We ran r²SCAN+rVV10 on monoclinic KPbCuCl4 [P2_1/m] and found that its Vzz(K) is -1.07 ×10²¹ V/m², its EFG asymmetry (K) is 0.20, its absolute value of the nuclear quadrupole coupling constant of potassium is 1.56 MHz, its maximum potassium nuclear quadrupole resonance (NQR) frequency is 0.786 MHz, its Vzz(Pb) is 16.6 ×10²¹ V/m² and its EFG asymmetry (Pb) is 0.39.
When tetragonal Pt5Cu4Al [P4/mmm] is calculated with DFT (r2SCAN), the Vzz(Al) is 0.03 ×10²¹ V/m².
When trigonal YAgAu2Zn2 [P-3m1] is calculated with DFT (r2SCAN), the Vzz(Y) is -2.59 ×10²¹ V/m², the EFG asymmetry (Y) is 0.00, the Vzz(Ag) is 2.20 ×10²¹ V/m², the EFG asymmetry (Ag) is 0.00, the Vzz(Zn) is 5.81 ×10²¹ V/m² and the EFG asymmetry (Zn) is 0.00.
We ran r²SCAN+rVV10 on monoclinic Ca2PdSb [P2_1/m] and found that its Vzz(Pd) is 11.8 ×10²¹ V/m², its EFG asymmetry (Pd) is 0.92, its absolute value of the nuclear quadrupole coupling constant of palladium is 189 MHz, its maximum palladium nuclear quadrupole resonance (NQR) frequency is 50.5 MHz, its Vzz(Sb) is -5.34 ×10²¹ V/m² and its EFG asymmetry (Sb) is 0.42.
When RbMgGaF6 [Imma] is calculated with DFT (r2SCAN), the Vzz(Rb) is -0.82 ×10²¹ V/m², the EFG asymmetry (Rb) is 0.00, the absolute value of the nuclear quadrupole coupling constant of rubidium is 2.64 MHz, the maximum rubidium nuclear quadrupole resonance (NQR) frequency is 1.32 MHz, the Vzz(Mg) is -1.37 ×10²¹ V/m² and the EFG asymmetry (Mg) is 0.19.
When orthorhombic HfZrNiCu [Amm2] is calculated with DFT (r2SCAN), the Vzz(Cu) is 5.08 ×10²¹ V/m², the EFG asymmetry (Cu) is 0.04, the absolute value of the nuclear quadrupole coupling constant of copper is 27.0 MHz and the maximum copper nuclear quadrupole resonance (NQR) frequency is 13.5 MHz.
We ran DFT (r2SCAN) on tetragonal TiAgAl2 [P4/mmm] and found that its Vzz(Ti) is 3.79 ×10²¹ V/m², its EFG asymmetry (Ti) is 0.00, its absolute value of the nuclear quadrupole coupling constant of titanium is 22.6 MHz, its maximum titanium nuclear quadrupole resonance (NQR) frequency is 4.85 MHz, its Vzz(Ag) is 2.27 ×10²¹ V/m² and its EFG asymmetry (Ag) is 0.00.
When hexagonal NaBaPdH3 [P6_3/mmc] is calculated with DFT (r2SCAN), the Vzz(Na) is -0.116 ×10²¹ V/m², the EFG asymmetry (Na) is 0.00, the absolute value of the nuclear quadrupole coupling constant of sodium is 0.291 MHz, the maximum sodium nuclear quadrupole resonance (NQR) frequency is 0.146 MHz, the Vzz(Ba) is 11.0 ×10²¹ V/m² and the EFG asymmetry (Ba) is 0.00.
When tetragonal PdPt5P [P4/mmm] is calculated with DFT (r2SCAN), the Vzz(P) is 0.81 ×10²¹ V/m² and the EFG asymmetry (P) is 0.00.
We ran r²SCAN+U on monoclinic Cu5SnO4(BO3)2 [P2_1/c] and found that its Vzz(Sn) is -11.9 ×10²¹ V/m² and its EFG asymmetry (Sn) is 0.60.
When trigonal NaYHgCl6 [P-31c] is calculated with r²SCAN+rVV10, the Vzz(Cl) is -7.40 ×10²¹ V/m², the EFG asymmetry (Cl) is 0.85, the absolute value of the nuclear quadrupole coupling constant of chlorine is 14.6 MHz and the maximum chlorine nuclear quadrupole resonance (NQR) frequency is 8.14 MHz.
When Yb2GeS4 [P21/m] is calculated with DFT (r2SCAN), the Vzz(Ge) is 1.57 ×10²¹ V/m², the EFG asymmetry (Ge) is 0.73, the absolute value of the nuclear quadrupole coupling constant of germanium is 7.42 MHz and the maximum germanium nuclear quadrupole resonance (NQR) frequency is 1.18 MHz.